DFT results

We ran r²SCAN on AgRh₂Se₄ in Fd3̄m and found that its ratio of absorption cross-section to particle volume for a small sphere suspended in water at wavelengths of 400 to 700 nm is 14 μm²/μm³ and its ratio of absorption cross-section to particle volume for a small sphere suspended in water at wavelengths of 700 to 1350 nm is 4.5 μm²/μm³.

When IrMg₄RuSi₂ in P6̄m2 is calculated with r²SCAN, the ratio of absorption cross-section to particle volume for a small sphere suspended in water at wavelengths of 400 to 700 nm is 16 μm²/μm³ and the ratio of absorption cross-section to particle volume for a small sphere suspended in water at wavelengths of 700 to 1350 nm is 4.8 μm²/μm³.

We ran r²SCAN on Cu₃NbZn₂ in P4/mmm and found that its ratio of absorption cross-section to particle volume for a small sphere suspended in water at wavelengths of 400 to 700 nm is 20 μm²/μm³ and its ratio of absorption cross-section to particle volume for a small sphere suspended in water at wavelengths of 700 to 1350 nm is 2.9 μm²/μm³.

We ran r²SCAN on Mo₂V₂W in C2/m and found that its ratio of absorption cross-section to particle volume for a small sphere suspended in water at wavelengths of 400 to 700 nm is 10 μm²/μm³ and its ratio of absorption cross-section to particle volume for a small sphere suspended in water at wavelengths of 700 to 1350 nm is 3.8 μm²/μm³.